First-principles data

isolated slab with 6 metal-atom layers built from bulk P42/nmc ZrO<sub>2</sub> in the (001) orientation, 3.6 × 3.6 × 5.2 Å cell setting, +1.5% equibiaxial strain, adsorbate-free / LDA on r2SCAN+rVV10 geometries (remark: not checked against measurements; it may have no barrier to the lower form; only metastable) / γ<sub>surf</sub> (mean of both faces, relative to the equally strained crystal) 1.59 J/m² / energy difference ΔE relative to the undeformed monoclinic (P21/c) bulk crystal 557.2 meV per cation / absolute vacuum-level difference between the two surfaces 0.00 eV
a free-standing (100) film of 6 cation layers cut from non-polar orthorhombic (Pbcn) HfO2, indexed on a 4.9 × 5.7 × 5.2 Å cell, with 1 H2O taken up on each face per 30 Å² cell / LDA on r2SCAN+rVV10 geometries (remark: the same calculation in r2SCAN+rVV10 missed its lab check) / γ<sub>surf</sub> (mean of both faces, relative to the crystal and free H2O at 0 K) 0.84 J/m² / ΔE per adsorbed H<sub>2</sub>O with respect to the clean film (negative when adsorption is favored) -2.379 eV